Computed values

CaHgSb [P-62m], (10-10) surface, 20.7 Å film | PBE+D3 (remark: doubtful: it includes the strain energy of another functional's geometry) | surface energy 0.40 J/m2
orthorhombic TiNiSi, (010) surface, 7.3-Å-thick slab | MACE-MPA-0 (machine-learned potential) | surface energy 2.40 J/m2
BeZnSnGeP4 [I-4], (100) surface, 8.1 Å film | r2SCAN (remark: doubtful: it includes the strain energy of another functional's geometry) | surface energy 1.10 J/m2
MnCo₂Pd [P4mm], (110) surface, 5.8-Å-thick slab | PBE | surface energy 1.87 J/m2
CsCl-type LiAg [Pm3̄m], (110) surface, 4.4-Å-thick slab | PW91 (remark: doubtful: it includes the strain energy of another functional's geometry) | surface energy 0.64 J/m2
ZrSi2-type hafnium digermanide, (010) surface, 7.4-Å-thick slab | CHGNet 0.3.0 (machine-learned potential) | surface energy 0.65 J/m2
corundum-type rhodium(III) oxide, (0001) surface, 9.2-Å-thick slab | PET-OMAD-S+D3(BJ) (machine-learned potential) | surface energy 1.92 J/m2
Ca₃S₂Se [P6̄m2], (112̄0) surface, 8.0-Å-thick slab | r2SCAN+rVV10 (remark: doubtful: it includes the strain energy of another functional's geometry) | surface energy 0.96 J/m2
MgAl [Fd-3m], (001) surface, 10.6 Å film | PBEsol | surface energy 0.89 J/m2
TiNbN₂ [P6̄m2], (112̄0) surface, 7.3-Å-thick slab | PBE (remark: doubtful: it includes the strain energy of another functional's geometry) | surface energy 2.74 J/m2
ordered Na₀.₅Li₀.₅S [C2/m], (010) surface, 11.4-Å-thick slab | r2SCAN (remark: doubtful: it includes the strain energy of another functional's geometry) | surface energy 0.47 J/m2
ScAlO₃ (scandium aluminate) [C2/m], (001) surface, 19.2-Å-thick slab | RPBE (remark: doubtful: it includes the strain energy of another functional's geometry) | surface energy 0.89 J/m2
ThTi2O6 [C2/m], (010) surface, 5.7 Å film | r2SCAN | surface energy 1.12 J/m2
Ti2CO2 [I-4m2], (100) surface, 8.2 Å film | LDA (remark: doubtful: it includes the strain energy of another functional's geometry) | surface energy 1.52 J/m2
ordered CdS₀.₂Se₀.₈ [R3m], (112̄0) surface, 6.5-Å-thick slab | RPBE (remark: doubtful: it includes the strain energy of another functional's geometry) | surface energy 0.26 J/m2
TiVSi₄ [Amm2], (010) surface, 3.5-Å-thick slab | PET-OMat-S (machine-learned potential) | surface energy 1.95 J/m2
NbMoAs4 [C2/m], (100) surface, 8.4 Å film | r2SCAN+rVV10 (remark: doubtful: it includes the strain energy of another functional's geometry) | surface energy 0.60 J/m2
orthorhombic iron(II) disulfide, (010) surface, 13.5-Å-thick slab | LDA (remark: doubtful: it includes the strain energy of another functional's geometry) | surface energy 1.69 J/m2
PtS₂ (platinum disulfide) [Pa3̄], (111) surface, 10.1-Å-thick slab | LDA (remark: doubtful: it includes the strain energy of another functional's geometry) | surface energy 0.63 J/m2
chalcopyrite cadmium germanium arsenide [I4̄2d], (110) surface, 4.2-Å-thick slab | MS2 (remark: doubtful: it includes the strain energy of another functional's geometry) | surface energy 0.48 J/m2
RuIr [C2/m], (100) surface, 13.2-Å-thick slab | revPBE (remark: doubtful: it includes the strain energy of another functional's geometry) | surface energy 2.27 J/m2
C14 ZrMn2 [P63/mmc], (10-10) surface, 12.6 Å film | PBEsol | surface energy 2.62 J/m2
Sr₄As₂O [I4/mmm], (100) surface, 9.7-Å-thick slab | r2SCAN (remark: doubtful: it includes the strain energy of another functional's geometry) | surface energy 0.75 J/m2
ordered BaSi₁.₅Ge₀.₅ [Imm2], (010) surface, 9.4-Å-thick slab | PBE+D3 (remark: doubtful: it includes the strain energy of another functional's geometry) | surface energy 0.85 J/m2